GaAlSe3 (#36), ε_[001] = +2%, uniaxial / BEEF-vdW (remark: doubtful: it relaxed to a cell whose proportions differ from the given one's by over 8%) / volume: 26.9 Å³/atom